C7H14BrNO (P-1) | r²SCAN+rVV10 | shortest H–N bond length 1.06 angstrom | shortest C–H bond length 1.08 angstrom | shortest C–O bond length 1.42 angstrom | shortest H–Br bond length 2.15 angstrom
C5H6AgN3O3 (P1) | r²SCAN+rVV10 | E_above_hull 424 meV atom⁻¹ | E_coh 4.52 eV/atom | volumetric mass density 2.46 g/cm³
FeKCs2Cl6 (Fm-3m) | r²SCAN+U+rVV10 | Cs 5p PDOS per atom integrated over occupied states 6.0 | occupied Cs 5p band center relative to the valence band maximum -6.00 eV | K 3p PDOS per atom integrated over occupied states 6.0 | occupied K 3p band center relative to the valence band maximum -11.16 eV | Fe 3d PDOS per atom integrated over occupied states 5.7 | occupied Fe 3d band center relative to the valence band maximum -5.61 eV
Au2PtSc (I-4m2) | r²SCAN | unscreened free-electron (Drude) plasma energy 4.72 eV | minimum Drude plasma frequency over polarization directions 4.36 eV | lowest plasmon frequency 10.60 eV | interband absorption onset energy 0.55 eV | total solar absorptance of an opaque surface 47 % | luminous transmittance T_lum for a 10 nm thin film 17 %
UIn2RbBr8 (P2/m) | r²SCAN+rVV10 | Bader volume averaged over Rb sites 28.3 Å^3 | Bader volume averaged over In sites 26.1 Å^3 | Bader volume averaged over U sites 20.5 Å^3 | Bader volume averaged over Br sites 41.1 Å^3
Rb3Mn2GeCl9 (P-3m1) | HSE | maximum absolute local magnetic moment on Mn (atomic-sphere integration) 4.45 μB
ZrBiS2 (R-3m) | r²SCAN | ε′(633 nm) -0.64 | imaginary part of the dielectric function at 633 nm 5.6
RbLiPuTe3 (Cmcm) | r²SCAN+rVV10 | occupied Te 5s band center relative to the valence band maximum -9.88 eV | Te 5p PDOS per atom integrated over occupied states 4.6 | occupied Te 5p band center relative to the valence band maximum -1.44 eV